Computed values

crystal & symmetry & functional & result \\
\hline
Mn2FeO4 & I41/amd & r²SCAN+U & field gradient Vzz (O) -2.69 ×10²¹ V/m²; field gradient's asymmetry (O) 0.20; quadrupole coupling size (O) 1.66 MHz; highest NQR line (O) 0.495 MHz \\
tetragonal Tl9GdTe6 & #87 & r²SCAN+rVV10 & field gradient Vzz (Gd) -6.09 ×10²¹ V/m²; field gradient's asymmetry (Gd) 0.00; quadrupole coupling size (Gd) 187 MHz; highest NQR line (Gd) 93.5 MHz \\
rhombohedral Sc3TiRu4 & #166 & DFT-r2SCAN & nearest neighbours (Sc–Ru) 2.66 Å; nearest neighbours (Ti–Ru) 2.66 Å \\
FeZr4S8 & C2/m & DFT-r2SCAN & calculated band gap 0.00 eV \\
YScAgZn & F-43m & DFT-r2SCAN & bulk modulus 76 GPa \\
Zr3Fe2Ir & P4/mmm & DFT-r2SCAN & reflectance (450 nm) 49 %; reflectance (550 nm) 52 %; reflectance (633 nm) 55 %; reflectance (650 nm) 55 % \\
monoclinic C18H16BNO4 & #9 & r²SCAN + SOC & valence spin splitting 0.00 meV; conduction spin splitting 0.00 meV \\
Cs2ReF6 & P-3m1 & DFT-r2SCAN & formation energy -2.80 eV/atom \\